Computed values

When an In atom (bonded to 5 O; 3.24 Å from the defect) at interstitial H (charge -1; as H on metal; nearest metals Zn at 1.8 Å, In at 1.9 Å, Zn at 2.7 Å, Ga at 2.7 Å and In at 2.8 Å) in low-density amorphous InGaZnO4 (5.24 g/cm³) is calculated with r²SCAN (remark: not checked against measurements; a learned potential made the glass; usually not the lowest form at this charge; includes a lasting rearrangement of the glass; without the cell's charged background, about 0.2 eV higher per unit of positive charge; with the core hole its sign may differ), the initial-state ΔBE(In 1s) vs. the In mean in the defect-free film is -0.39 eV and the initial-state contribution to the In 1s binding energy shift, referenced to the same atom with no defect present is 0.13 eV.

When cyclo[C(CH3)CH2CH2CH2CH2]_ads → cyclo[C(CH3)CH2CH2CH2CH]_ads + H_ads at the rhodium (211) surface is calculated with harmonic transition-state theory on r²SCAN+rVV10//rev-vdW-DF2 (remark: the same calculation in rev-vdW-DF2 missed its lab check on barriers; the slab's lower magnetic state isn't used), the log10(k_1/s⁻¹), forward step, T = 200 °C is 13.0, the log10(k_1/s⁻¹), forward step, T = 300 °C is 13.1, the log10(k_1/s⁻¹), forward step, T = 400 °C is 13.1 and the log10 of the reverse rate coefficient in s⁻¹ per surface site at 300 °C, for unit coverages of the reacting species is 6.0.